Calculated properties

Q: What does PBEsol ΔSCF on HSE06 geometries give for an O atom (bonded to 2 Si at 1.61 to 1.62 Å with an angle of 125°; 2.3 Å into the amorphous SiO2 from the SiO2/HfO2 interface nearest the channel's upper face) in a stack of HfO₂/SiO₂/Si(001) stack with La doping in the dielectric (remark: atoms' shifts narrowly missed their lab check; one small model of the interface)?
A: The core-level O 1s binding-energy shift (relative to the mean line inside the amorphous SiO2 on the channel's upper face) is -0.11 eV, the initial-state part of the O 1s shift (relative to the mean line inside the amorphous SiO2 on the channel's upper face) is -0.13 eV and the final-state (screening) part of the O 1s shift (relative to the mean line inside the amorphous SiO2 on the channel's upper face) is 0.02 eV.

Task: estimate the LAK ΔSCF on r2SCAN geometries result for an O atom (of a hydroxyl; neighbours Ga at 1.91 Å (which has 5 O), In at 2.24 Å (6 O); H at 0.967 Å; 0.97 Å from the defect) at an O vacancy holding two H (charge +2; as one H on metal and a hydroxyl; the missing O was bonded to 2 In and 1 Zn; nearest metals In at 1.9 Å, Zn at 2.3 Å, In at 2.6 Å, Ga at 2.9 Å and Ga at 3.3 Å) in amorphous In-Ga-Zn oxide (In:Ga:Zn = 3:2:1) (remark: a learned potential made the glass; without the cell's charged background, about 0.2 eV higher per unit of positive charge).
Answer: core-level O 1s binding-energy shift (relative to its element's mean in the defect-free film) 2.10 eV

Q: What does HSE06 ΔSCF on r2SCAN geometries give for V_Y-Hᵢ in cubic yttrium sesquioxide [Ia3̄, #206] (charge -2, on the Y site with 6 O at 2.25 to 2.33 Å, atom: O with 3 Y at 2.13 to 2.22 Å, 2.6 Å from the defect) (remark: such values missed their lab check)?
A: The core-level O 1s binding-energy shift (relative to the perfect crystal) is -1.33 eV.

Q: What does r2SCAN ΔSCF on r2SCAN+rVV10 geometries give for an O atom (in C3H11HfO3Si; bonded to H and Hf; accepting an H bond from O; one of 2 alike) of the adsorbed product of the step Hf-O-H* + SiMe3(NMe2) → Hf-O-SiMe3* + HNMe2 (earlier: HfCl4 binds at O-H and loses Cl as HCl, then H2O replaces the grafted group's Cl with OH, releasing HCl (three times)) on α-cristobalite SiO2(101) with 4.9 single silanols per nm² (coverage 0.61 per nm²) (remark: not checked against measurements; the product may have lower forms)?
A: The core-level O 1s binding-energy shift (relative to O bonded to 2 H in gaseous H2O) is -2.26 eV, the initial-state part of the O 1s shift (relative to O bonded to 2 H in gaseous H2O) is 0.29 eV and the final-state (screening) part of the O 1s shift (relative to O bonded to 2 H in gaseous H2O) is -2.55 eV.